Compound; Space group; Theory; Remark; Result
tungsten molybdenum telluride W3MoTe8; P-6m2; r²SCAN + SOC; The undoped crystal's own electrons and holes change the coefficient by 10 μV/K or more up to 10¹⁸ per cm³ at 600 K and up to 10¹⁹ at 900 K, and the second set's often at heavier doping and lower temperature too. Those values hang on the gap, and on giving electrons and holes the same relaxation time. r2SCAN usually makes a gap too narrow; "undoped conductivity over relaxation time (600 K) 0.0090 ×10¹⁸ per Ω m s; undoped conductivity over relaxation time (900 K) 0.15 ×10¹⁸ per Ω m s"
half-Heusler YPdBi; F-43m; HSE06 + SOC; -; "undoped conductivity over relaxation time (300 K) 0.35 ×10¹⁸ per Ω m s; undoped conductivity over relaxation time (600 K) 2.5 ×10¹⁸ per Ω m s; undoped conductivity over relaxation time (900 K) 6.0 ×10¹⁸ per Ω m s"
BiCuSF2; Cmcm; r²SCAN + SOC; -; "undoped conductivity over relaxation time (a, 900 K) 0.00057 ×10¹⁸ per Ω m s; undoped conductivity over relaxation time (b, 900 K) 0.00058 ×10¹⁸ per Ω m s; undoped conductivity over relaxation time (c, 900 K) 0.00025 ×10¹⁸ per Ω m s"
Bi2GeTe4; R-3m; HSE06 + SOC; -; "undoped conductivity over relaxation time (300 K) 0.17 ×10¹⁸ per Ω m s; undoped conductivity over relaxation time (600 K) 1.2 ×10¹⁸ per Ω m s; undoped conductivity over relaxation time (900 K) 3.2 ×10¹⁸ per Ω m s"
MgCd2Se3; Imm2; r²SCAN + SOC; -; "undoped conductivity over relaxation time (a, 900 K) 0.00022 ×10¹⁸ per Ω m s; undoped conductivity over relaxation time (b, 900 K) 0.00019 ×10¹⁸ per Ω m s; undoped conductivity over relaxation time (c, 900 K) 0.00020 ×10¹⁸ per Ω m s"
molybdic oxide; P4/nmm; HSE06 + SOC; -; "undoped conductivity over relaxation time (a, 600 K) 0.014 ×10¹⁸ per Ω m s; undoped conductivity over relaxation time (a, 900 K) 0.29 ×10¹⁸ per Ω m s; undoped conductivity over relaxation time (c, 600 K) 2.3e-06 ×10¹⁸ per Ω m s; undoped conductivity over relaxation time (c, 900 K) 4.4e-05 ×10¹⁸ per Ω m s"
Tl2GeS3; P-1; r²SCAN + SOC; -; undoped conductivity over relaxation time (900 K) 0.00027 ×10¹⁸ per Ω m s
magnesium mercury selenide MgHgSe2; P3m1; r²SCAN + SOC; The undoped crystal's own electrons and holes change the coefficient by 10 μV/K or more up to 10¹⁸ per cm³ at 600 K and up to 10¹⁹ at 900 K, and the second set's often at heavier doping and lower temperature too. Those values, of which some even have their sign reversed, hang on the gap, and on giving electrons and holes the same relaxation time. r2SCAN usually makes a gap too narrow. HSE06 gives these bands a gap of 1.03 eV; "undoped conductivity over relaxation time (a, 600 K) 0.010 ×10¹⁸ per Ω m s; undoped conductivity over relaxation time (a, 900 K) 0.14 ×10¹⁸ per Ω m s; undoped conductivity over relaxation time (c, 600 K) 0.0063 ×10¹⁸ per Ω m s; undoped conductivity over relaxation time (c, 900 K) 0.088 ×10¹⁸ per Ω m s"